Compound & System & Method & Remark & Lattice constant along the shortest axis [angstrom] & Intermediate lattice parameter [angstrom] & Largest unit cell length [angstrom] & Volume per formula unit [Å3] & Maximum displacement d_max from ideal sites [angstrom] \\
\hline
ilmenite CaGeO₃ & R3̄, cell relaxed at zero pressure & r2SCAN+rVV10 & not checked against measurements; the ilmenite-type cell's phonons weren't tested & 5.142 & 5.142 & 15.066 & 57.49 & 0.15 \\
anatase TiO2 with 2 Ga for Ti and 2 interstitial H in 8 formula units & lowest arrangement found, stress-free, space group P21 & r2SCAN+rVV10 & not checked against measurements & 3.745 & 3.745 & 9.683 & 33.94 & 0.59 \\
TiO₂:Sn (α-PbO₂ structure, 4 Sn_Ti in the 8-f.u. cell) & P1, one SQS, σ_ij = 0 & r2SCAN+rVV10 & not checked against measurements; the α-PbO2-type cell's phonons weren't tested & 4.641 & 5.045 & 5.631 & 32.96 & 0.13 \\
Ca-doped anatase TiO₂ with 1 Ca substituting for Ti and 1 oxygen vacancy per 16 formula units & most stable configuration found, stress-free, Pm symmetry & r2SCAN+rVV10 & not checked against measurements & 3.777 & 3.789 & 9.792 & 35.03 & 0.59 \\
TiO₂:Y (α-PbO₂ structure, 2 Y_Ti and 1 V_O in the 8-f.u. cell) & minimum-energy configuration among those examined, symmetry P1, at zero applied stress & r2SCAN+rVV10 & not checked against measurements; the α-PbO2-type cell is probably only metastable; the α-PbO2-type cell is partly reconstructed; the α-PbO2-type cell's phonons weren't tested & 4.704 & 5.105 & 5.423 & 32.45 & 0.95 \\
anatase TiO₂ co-doped with 4 Al and 4 Ta on Ti sites per 8 formula units & lowest-energy configuration in the search, zero-stress geometry, symmetry P2/c & r2SCAN+rVV10 & not checked against measurements & 3.763 & 3.763 & 9.574 & 33.90 & 0.10 \\
TiO₂:Er (α-PbO₂ structure, 2 Er_Ti and 1 V_O in the 8-f.u. cell) & minimum-energy configuration among those examined, symmetry P1, at zero applied stress & r2SCAN+rVV10 & not checked against measurements; the α-PbO2-type cell is probably only metastable; the α-PbO2-type cell is partly reconstructed; the α-PbO2-type cell's phonons weren't tested & 4.692 & 5.073 & 5.366 & 31.84 & 0.92 \\
lead-doped TiO₂ anatase with interstitial hydrogen (1 Pb in place of Ti and 2 H_int in 8 formula units) & minimum-energy configuration among those examined, symmetry P2, at zero applied stress & r2SCAN+rVV10 & not checked against measurements & 3.753 & 3.753 & 10.703 & 37.67 & 1.01 \\